First-principles data

Calculations on the surface reaction cyclo[CH(SiH)CHCHCHCH](ads) → Cp(ads) + SiH(ads) on Si-terminated IrSi(011) in the b < a < c setting with harmonic transition-state theory on optB88-vdW//rev-vdW-DF2 (remark: the same calculation in rev-vdW-DF2 missed its lab check on barriers; the saddle has no imaginary mode on a rigid slab) yield a 200 °C forward rate constant, log10(k/s⁻¹) of 7.1, a 300 °C forward rate constant, log10(k/s⁻¹) of 8.2, a 400 °C forward rate constant, log10(k/s⁻¹) of 8.9 and a log10 k_b (s⁻¹ per site, unit coverages) at 300 °C of 10.4.